Simulation summary

MACE-MPA-0 (machine-learned potential) gives NbCd2 (P6/mmm) an E$_{form}$ of 0.28 eV per atom.
SCAN gives Pt4S3Se2Te3 (P3m1) (remark: doubtful: it includes the strain energy of another functional's geometry) an E$_{form}$ of -0.02 eV per atom.